Computed values

Compound & Symmetry & Method & Reflectance at 450 nm [%] & Reflectance at 550 nm [%] & Reflectance at 633 nm [%] & Reflectance at 650 nm [%] \\
\hline
Pt$_2$RhB & Pmmn & DFT (r2SCAN) & 52 & 59 & 66 & 67 \\
Pt$_5$MgAs & P4/mmm & DFT (r2SCAN) & 65 & 67 & 66 & 65 \\
LaCu6Ge2 & P4/mmm & DFT (r2SCAN) & 51 & 59 & 61 & 62 \\
LaY2Te3 & P-3m1 & r2SCAN+rVV10 & 10 & 22 & 41 & 44 \\
Cr3O8Ra2Y & P4/mmm & r2SCAN+U & 19 & 19 & 17 & 17 \\
Ga$_2$AuPdCa & P4/nmm & DFT (r2SCAN) & 59 & 71 & 72 & 72 \\
Rh$_5$Mg$_3$P$_2$ & P4/mbm & DFT (r2SCAN) & 45 & 53 & 57 & 57 \\
La3Ru2Cu4 & C2/m & DFT (r2SCAN) & 57 & 59 & 60 & 60 \\
Ga$_3$Ni & Pnma & DFT (r2SCAN) & 60 & 63 & 65 & 65 \\
Al$_3$CuPd$_2$Hf$_3$ & P$\bar{6}$2m & DFT (r2SCAN) & 57 & 56 & 60 & 59 \\
TaPd8Au2 & C2/m & DFT (r2SCAN) & 60 & 65 & 66 & 66 \\
La2Pd4AuAs3 & P-4m2 & DFT (r2SCAN) & 44 & 44 & 43 & 44 \\
ScFeRuSi2 & I-4m2 & DFT (r2SCAN) & 48 & 52 & 53 & 54 \\
ScPt2In & Cmcm & DFT (r2SCAN) & 43 & 48 & 55 & 57 \\
ordered BiAs$_{0.5}$P$_{0.5}$ & R3m & r2SCAN+rVV10 & 59 & 54 & 48 & 48 \\
PtPdMnSc & F$\bar{4}$3m & DFT (r2SCAN) & 34 & 40 & 54 & 55 \\